formula; case; functional; result
gas-phase silylation Rh(C2H4)2(acac) + Si2H6 → Rh(C2H4)2(SiH3) + SiH3OC(CH3)(CHC(CH3)(O)); acac: acetylacetonate; ωB97M-V//ωB97X-D3(BJ); "Eckart transmission coefficient for the highest-energy transition state at 100 °C 1; Eckart transmission coefficient for the highest-energy transition state at 200 °C 1; Eckart transmission coefficient for the highest-energy transition state at 300 °C 1; Eckart transmission coefficient for the highest-energy transition state at 400 °C 1"
gas-phase protolysis Ru(C2H5)Cp(CO)2 + CH3CH(CH3)OH → Ru(CH3CH(CH3)O)Cp(CO)2 + C2H6; -; ωB97M-V//ωB97X-D3(BJ); "Eckart transmission coefficient for the highest-energy transition state at 100 °C 2; Eckart transmission coefficient for the highest-energy transition state at 200 °C 1.5; Eckart transmission coefficient for the highest-energy transition state at 300 °C 1.3; Eckart transmission coefficient for the highest-energy transition state at 400 °C 1.2"
bimolecular oxidative-addition reaction between MoCl4(g) and SiH4(g) producing MoH(SiH3)Cl4(g); -; ωB97M-V//ωB97X-D3(BJ); "quantum tunnelling correction factor at 100 °C from the Eckart model for the singlet pathway's highest transition state 1; quantum tunnelling correction factor at 200 °C from the Eckart model for the singlet pathway's highest transition state 1; quantum tunnelling correction factor at 300 °C from the Eckart model for the singlet pathway's highest transition state 1; quantum tunnelling correction factor at 400 °C from the Eckart model for the singlet pathway's highest transition state 1"
the gas-phase reaction WCl5 + Si(OCH3)(OSiH3)3 → W(CH3O)Cl4 + SiCl(OSiH3)3; "second reactant: a molecular model of a methoxy group; surface modeled: silica"; ωB97M-V//ωB97X-D3(BJ); "Eckart transmission coefficient for the highest-energy transition state at 100 °C 1; Eckart transmission coefficient for the highest-energy transition state at 200 °C 1; Eckart transmission coefficient for the highest-energy transition state at 300 °C 1; Eckart transmission coefficient for the highest-energy transition state at 400 °C 1"
gas-phase oxidative addition MoCp2 + H2 → MoH2Cp2; -; ωB97M-V//ωB97X-D3(BJ); "Eckart-barrier tunnelling transmission coefficient at 100 °C for the highest saddle point along the triplet reaction path 1.1; Eckart-barrier tunnelling transmission coefficient at 200 °C for the highest saddle point along the triplet reaction path 1.1; Eckart-barrier tunnelling transmission coefficient at 300 °C for the highest saddle point along the triplet reaction path 1; Eckart-barrier tunnelling transmission coefficient at 400 °C for the highest saddle point along the triplet reaction path 1"
the gas-phase silylation Ni(CH2CHCH2)Cp + SiH2Cl2 → Ni(SiHCl2)Cp + CH3CHCH2; -; ωB97M-V//ωB97X-D3(BJ); "Eckart transmission coefficient for the highest-energy transition state at 100 °C 1.4; Eckart transmission coefficient for the highest-energy transition state at 200 °C 1.3; Eckart transmission coefficient for the highest-energy transition state at 300 °C 1.2; Eckart transmission coefficient for the highest-energy transition state at 400 °C 1.1"
bimolecular gas-phase abstraction step SiH3 + WO2Cl2 → SiH3Cl + WO2Cl; -; ωB97M-V//ωB97X-D3(BJ); "Eckart transmission coefficient for the highest-energy transition state at 100 °C 1; Eckart transmission coefficient for the highest-energy transition state at 200 °C 1; Eckart transmission coefficient for the highest-energy transition state at 300 °C 1; Eckart transmission coefficient for the highest-energy transition state at 400 °C 1"
the gas-phase reaction Si(CH3)3(OCH3) + HOSiH2OSiH2OH → Si(CH3)3(OSiH2OSiH2OH) + CH3OH; "second reactant: a molecular model of a pair of neighbouring silanols; surface modeled: silica"; ωB97M-V//ωB97X-D3(BJ); "Eckart transmission coefficient for the highest-energy transition state at 100 °C 1.1; Eckart transmission coefficient for the highest-energy transition state at 200 °C 1; Eckart transmission coefficient for the highest-energy transition state at 300 °C 1; Eckart transmission coefficient for the highest-energy transition state at 400 °C 1"